Crystal; Symmetry; System; Theory; Remark; Result
BaMgAg2In2; P-3m1; -; PET-OMat-S (machine-learned potential); -; "elastic stiffness coefficient c44 12.37 GPa; ν_H 0.336"
Pd6InSb; #139; -; MS-PBEl; -; volume per atom 16.1 Å3/atom
Zr2PdAl(110); #123; film thickness 8.5 Å; MACE-MPA-0 (machine-learned potential); -; surface energy per unit area 1.58 J m-2
IrSnSe; P21/c; -; r2SCAN; -; formation enthalpy -0.46 eV atom⁻¹
Cr2ZrS4; #12; -; PET-OMat-S (machine-learned potential); -; formation enthalpy -0.96 eV atom⁻¹
Mn2Fe3Al3; #71; -; PBEsol; -; volume per atom 11.1 Å3/atom
BaSrUCoO6; #216; -; HSE06; doubtful; computed E_g 0.00 eV
TlHBr2(100); #140; film thickness 14.7 Å; HSE06; doubtful: the reference from which the result counts may be unsound; surface energy per unit area -0.01 J m-2
L10 NbIr; -; Lu incorporated on the Nb sublattice, 25% Lu doping; AM05; -; N(E) within ~0.4 eV of E_F 0.869 states/eV per atom
Y2AsSb; P63/mmc; (11-20) surface, 8.3 Å film; HSE06; -; IP 4.15 eV
NbRhPt3; -; (001) thin film, thickness ≈ 8 Å, indexed as {110} in the underlying tetragonal cell, Ta substituted for the outermost Nb; PBEsol; -; N(E) within ~0.2 eV of E_F 0.801 states/eV per atom
Zr3AlC2 MAX phase; -; Bi incorporated on the Zr sublattice (6-fold site), 1-in-18 replacement; HSE06; -; energy of substitution 7.82 eV